DFT results

clean GaAs(110) slab, surface Ga atom (bonded to 3 As, and to C of the adsorbate; 0.2 Å below the adsorbate-free surface's top heavy atom) beside intact adsorbed AlEt3, coverage 0.74 per nm² by HSE06 ΔSCF on r²SCAN+rVV10 geometries (remark: its lab check passed, but had no case like this; partly dissociated, with a bond stretched by over 18%) => core-level Ga 2p3/2 binding-energy shift (relative to the substrate's own line) -0.43 eV
Si(100)-(2×1), with one Br on each dimer atom, one impact of a neutral 25 eV Br atom, incident along the normal, aimed at a point 0.1 Å from the highest Si atom, on a line that passes 0.77 Å from Br 2.1 Å above the top and 0.10 Å from Si at the top, slab at 0 K, depths below the host's highest atom, negative above it by r²SCAN molecular dynamics (remark: one trajectory, not a mean) => kinetic energy of the slab (at 47.8 fs) 15.28 eV, kinetic energy of the slab (at 63.9 fs) 16.65 eV, kinetic energy of the slab (at 160.2 fs) 9.11 eV, kinetic energy of the slab (at 285.5 fs) 9.38 eV, kinetic energy of the slab (at 369.5 fs) 6.86 eV, kinetic energy of the slab (at 495.2 fs) 6.22 eV
copper interstitial near the heterointerface of an amorphous HfO2 film on amorphous In3GaZn2O8, 0.5 Å into the amorphous In3GaZn2O8 from interface 2, bonded to 4 O + 1 Zn at charge +3, bonded to 2 O + 1 Zn at charge +1 by HSE (remark: one site in one model; includes a wider rearrangement of the stack; not converged with the cell's size) => effective correlation energy U (charge +2) 1.78 eV
reaction Rh(acac)(cod)* → Rh(cod)* + acac* on Rh(100), acac: acetylacetonate, cod: 1,5-cyclooctadiene by RPBE//rev-vdW-DF2 (remark: this method puts whole depositions too far uphill) => reaction energy (each species adsorbed separately) -0.85 eV
HfCl4 + PH3 → Hf(PH2)Cl3 + HCl (gas-phase protonolysis) by ωB97X-D3(BJ) => reaction entropy at 298 K and 1 bar 21.4 J/(mol K), zero-point contribution to the reaction enthalpy -5.9 kJ/mol
reaction Ir(MeCp)(cod)* → Ir(MeCp)* + cod* on Ir(111) precovered with 5.0 O per nm², 1.61 nm² cell, cod: 1,5-cyclooctadiene by harmonic transition-state theory on optB88-vdW//rev-vdW-DF2 (remark: the same calculation in rev-vdW-DF2 missed its lab check on clean surfaces' barriers; the barrier may be too high, as the path starts above the reactants' lowest state; DFT didn't follow the whole path; may be too fast, as any rise to the separated fragments isn't counted) => log10 of the forward rate constant in s⁻¹ (200 °C) -9.9, log10 of the forward rate constant in s⁻¹ (300 °C) -5.8, log10 of the forward rate constant in s⁻¹ (400 °C) -2.9, log10 of the reaction probability per collision from the gas (300 °C, if the layer doesn't block it) -9.8
4H-SiC (P63mc, no. 186), Si-on-C antisite defect adjacent to vanadium incorporated on the Si sublattice, 4H polytype, charge +3, Cs symmetry, local vibrational mode: the 2nd highest of 4, mostly of atoms other than the defect's Si, in a phonon gap by RPBE at r²SCAN's lattice (remark: its lab check passed, but had no case like this) => harmonic wavenumber 686 cm-1
rutile SnO2, Cr incorporated on the Sn sublattice, net spin 2 μB at charge 0 and 3 μB at charge -1 by HISS (remark: such barriers missed their lab check, and real ones can be far lower) => classical capture barrier from the configuration-coordinate curves (electron capture at charge 0) 0.44 eV, Marcus capture barrier (electron capture at charge 0) 0.47 eV, classical capture barrier from the configuration-coordinate curves (hole capture at charge -1) 0.19 eV, Marcus capture barrier (hole capture at charge -1) 0.17 eV
reaction Al(N(CH3)2)* → Al* + N(CH3)2* on Al/Rh-terminated RhAl(110) precovered with 5.9 P per nm², 1.01 nm² cell by rev-vdW-DF2 (remark: this method missed its lab check on clean surfaces' barriers; the surface itself rearranges; the barrier may be too high, as the path starts above the reactants' lowest state) => activation barrier from the adsorbed reactant 1.36 eV, reverse activation barrier from the separately adsorbed products 0.39 eV
anatase TiO2 with 1 B for Ti and 1 interstitial H in 16 formula units, lowest arrangement found, stress-free, space group P1, the ideal anatase cell's axes a ≤ b, single domain at 0 K and fixed strain by LDA (remark: the same calculation in r2SCAN+rVV10 missed its lab check) => mean static permittivity 40.0, static permittivity along a 48.9, static permittivity along b 46.3, static permittivity along c 24.8
hydroxylated (10-10) face of wurtzite-phase ZnO with singly coordinated OH at 3.0 nm⁻², bridging OH at 3.0 nm⁻² and molecular H2O at 3.0 nm⁻², band of the Zn-O stretch of OH bonded to Zn (4 modes per cell), 1.3 nm² cell by rev-vdW-DF2 (remark: not checked against measurements) => infrared intensity (per cell, field normal to the surface) 39 km/mol
bixbyite Y2O3, Al incorporated on the Y sublattice adjacent to Hf incorporated on the Y sublattice, charge 0, C1 symmetry, local vibrational mode: the 2nd highest of 2 found about its light atoms, mainly a stretch of O-Al by r²SCAN (remark: its lab check passed, but had no case like this) => harmonic wavenumber 668 cm-1, harmonic wavenumber (¹⁸O in place of ¹⁶O at an O 1.81 Å from the defect's Al) 649 cm-1
(10-14)-oriented NiCl2 surface, ligand transfer Cl* + CH3COOH → CH3COO* + HCl, which hands CH3COO to a top Ni atom (originally bonded to 5 Cl), 1.44 nm² cell by HSE06-D3(BJ)//r²SCAN+rVV10 (remark: r2SCAN+rVV10 missed its lab check on barriers) => activation barrier (from the adsorbed state) 1.24 eV, transition-state energy (relative to the separated reactants) 0.28 eV, reverse barrier (from the adsorbed products) 0.01 eV, overall barrier (largest rise from any state to a later one, desorption included) 1.33 eV
hexafluorobutadiene adsorbed on aminated monoclinic HfO2(001), with 3.8 bridging NH2 and 3.8 bridging OH per nm², coverage 0.95 per nm², reacted: split into C4F5 (on O) and F (on Hf), 1 C-F bond opened by RPBE-D3//r²SCAN+rVV10 (remark: not checked against measurements; the surface is metastable, as it has a lower form; other products may be lower) => reactive adsorption energy from the gas (negative if exothermic) -1.74 eV
forward step from cyclo[CCH2CHCHCHCH2CH2CH]* to cyclo[CCHCH2CH2CHCHCHCH]* + H* on the Al/Cu-terminated (101) surface of θ-CuAl2 by RPBE//rev-vdW-DF2 => activation barrier from the adsorbed reactant 1.18 eV
fluorinated α-Al2O3(0001), with 15.3 bridging F per nm², then modified (O replaced by 2 F: 4.4 per nm²), recoil ejection of AlF from the surface, kick along the outward normal to the group AlF as a whole with ligands that it shared with its neighbours, which has 5 Al-F and 1 F-Al bonds to the surface and whose Al lies 1.17 Å below the highest atom, 1.37 nm² cell at 0 K, one trajectory after a recoil of 10.09 eV, the departing fragment being the kicked atoms with any ligands that hung on them, less any that have broken away by r²SCAN molecular dynamics => rise of the departing fragment (at 8.42 fs) 0.53 Å, rise of the departing fragment (at 18.11 fs) 1.03 Å, rise of the departing fragment (at 28.96 fs) 1.51 Å, rise of the departing fragment (at 44.21 fs) 2.03 Å, rise of the departing fragment (at 62.19 fs) 2.54 Å, rise of the departing fragment (at 80.76 fs) 3.00 Å